Computed values

formula; case; functional; remark; result
Ru(0001) with one fcc-bound H atom per top-layer Ru atom; "Mo atom (in C8H25MoN4; bonded to 4 N, and to Ru of the surface) of reacted Mo(NMe2)4 (turned into C8H25MoN4 (with H from the slab, on Ru)), coverage 0.99 × 10¹⁴ cm⁻²"; r2SCAN+rVV10; other products may be lower; "shortest Mo–N bond length 1.96 Å; longest Mo-N bond distance 2.44 Å; distance from adsorbate Mo to the bonded surface Ru atom 2.31 Å; height z (z = 0 at the top heavy atom of the adsorbate-free surface) 3.0 Å"
amorphous SiO2 with 4.1 OH per nm²; "Mo atom (in C8H25MoN4; bonded to 4 N, and to 2 O of the surface) of reacted Mo(NMe2)4 (turned into C8H25MoN4 (with H from the slab, on O)), coverage 0.69 per nm²"; r2SCAN+rVV10; "one small patch, and a learned potential made the glass; the surface is metastable, as it has a lower form; other products may be lower"; "shortest Mo–N bond length 1.93 Å; longest Mo-N bond distance 2.37 Å; shortest Mo–O bond length to the surface 2.37 Å; maximum Mo–O bond distance to the substrate 2.38 Å; height z (z = 0 at the top heavy atom of the adsorbate-free surface) 1.2 Å"
(0001)-oriented β-Si₃N₄ with surface concentrations of 6.0 × 10¹⁴ NH₂/cm² and 6.0 × 10¹⁴ NH/cm²; "Mo atom (in C10H24MoN3; bonded to 3 N, and to N of the surface) of the adsorbed product of the step N-H* + Mo(NtBu)2(NMe2)2 → N-Mo(NtBu)2(NMe2)* + HNMe2, coverage 0.67 × 10¹⁴ cm⁻²"; r2SCAN+rVV10; the product may have lower forms; "shortest Mo–N bond length 1.75 Å; longest Mo-N bond distance 1.97 Å; distance from adsorbate Mo to the bonded surface N atom 1.97 Å; height z (z = 0 at the top heavy atom of the adsorbate-free surface) 1.9 Å"